DFT results

otherwise hydrogen-saturated 2×1 silicon (001) surface, band of the umbrella of SiH3 bonded to Ge (mixed with the umbrella of SiH3 bonded to Si; one mode per cell) at the reacting site after the step Si2H6(g) → SiH3* + SiH3* (at neighbouring atoms of two dimers in one row (bare Si and bare Ge)), cell area 2.4 nm² by r2SCAN+rVV10 (remark: not checked against measurements; this method's intensities are noisy on Si and Ge, and weak ones by twofold or more; the product may have lower forms) -> IR intensity per cell with the field normal to the surface 17 km/mol
a-SiO2 (4.1 OH/nm²), band of the O-H stretch of OH bonded to Si (2 modes per cell) at the reacting site before the step O-H* + Si(nPr)Cl3 → O-Si(nPr)Cl2* + HCl, cell area 1.5 nm² by DFT (PBEsol) (remark: not checked against measurements; one small patch, and a learned potential made the glass) -> IR intensity per cell with the field normal to the surface 67 km/mol